Calculated properties

At the r2SCAN+U+rVV10 level, CsBiMnCl6 in P312 shows a volume of 34.3 Å³/atom.